We ran r²SCAN on strontium metatantalate in C2/m (at a temperature of 300 K) and found that its a-axis phonon thermal conductivity κph is 6.1 W/(m K), its lattice thermal conductivity κl in the b direction is 11 W/(m K) and its lattice thermal conductivity along the c axis is 4.2 W/(m K).
When In2ZnSeS3 in P1 (at a temperature of 600 K) is calculated with r2SCAN+rVV10, the a-axis phonon thermal conductivity κph is 2.8 W/(m K), the lattice thermal conductivity κl in the b direction is 2.8 W/(m K) and the lattice thermal conductivity along the c axis is 3.3 W/(m K).
When brownmillerite dicalcium ferrite (at a temperature of 300 K) is calculated with r2SCAN+U, the lattice contribution to the thermal conductivity is 3.6 W/(m K), the lattice thermal conductivity without isotope scattering is 3.6 W/(m K), the κph with boundary scattering for 100 nm grains is 2.7 W/(m K), the phononic thermal diffusivity is 1.4 mm²/s, the isochoric heat capacity per unit volume is 2.66 MJ/(m³ K) and the Cv-weighted anharmonic phonon linewidth as % of frequency is 3.4.
When Cr4OF11 in C2 (at a temperature of 300 K) is calculated with r2SCAN+U, the a-axis phonon thermal conductivity κph is 16 W/(m K), the lattice thermal conductivity κl in the b direction is 12 W/(m K) and the lattice thermal conductivity along the c axis is 12 W/(m K).